DFT results

compound & symmetry & case & method & result \\
\hline
tetragonal Al$_{5}$PtPd$_{2}$ & I4/mmm & - & EAM (force field) & Voigt–Reuss–Hill shear modulus 45.75 GPa; Hill-averaged Young's modulus 122.8 GPa; elastic constant C$_{11}$ 178.6 GPa; elastic constant C$_{12}$ 113.3 GPa; elastic constant C$_{13}$ 105.6 GPa; elastic constant C$_{33}$ 160.0 GPa \\
Cd2InVAs4 & I-4 & -0.75% biaxial strain in the (001) plane & PBEsol+DMFT & long-time d-shell moment in the paramagnet (maximum over sites) 0.080 μ_B; largest instantaneous d-electron local moment 1.818 μ_B; quasiparticle mass renormalization 1.096 \\
monoclinic C$_{6}$H$_{10}$S$_{2}$ & P2$_{1}$/c & - & rVV10 & hole effective mass (harmonic mean over directions) 1.338 mₑ \\
orthorhombic TaMoPt$_{8}$ & Cmmm & - & EAM (force field) & Voigt–Reuss–Hill shear modulus 41.40 GPa; Hill-averaged Young's modulus 116.9 GPa; ν$_{H}$ 0.412; longitudinal acoustic velocity (polycrystalline average) 3.740 km s⁻¹; transverse sound velocity v$_{t}$ of the polycrystalline aggregate 1.446 km s⁻¹; Debye temperature from elastic wave velocities 196.2 K \\
triclinic AlGa$_{3}$Sn$_{4}$O$_{14}$ & P1 & - & SevenNet-0 (machine-learned potential) & bulk modulus 94 GPa \\
trigonal Mn$_{2}$MoS$_{4}$Se$_{2}$ & P3m1 & - & rev-vdW-DF2 & N(E) within ~0.2 eV of E$_{F}$ 0.438 states/eV per atom; spin polarization P close to the Fermi level 70.68 %; largest atomic spin magnetic moment 1.251 μ_B \\
trigonal Cd$_{2}$TeCl$_{2}$ & P-3m1 & - & HSE06+D3(BJ) & enthalpy of formation -0.85 eV atom⁻¹ \\
orthorhombic HfSe$_{3}$ & Cmcm & -1% (010) biaxial strain & rev-vdW-DF2 & N(E) within ~0.2 eV of E$_{F}$ 0.179 states/eV per atom; E(ε) − E(0) 2.011 meV atom⁻¹; mean in-plane stress (negative in compression) -1.139 GPa \\